Calculated properties

compound	symmetry	case	theory	total magnetic moment per atom [Bohr magnetons per atom]
(0 1 0) Ca$_{2}$CoTeO$_{6}$ surface	P2$_{1}$/c	5.6 Å film	HSE06 hybrid DFT	0.30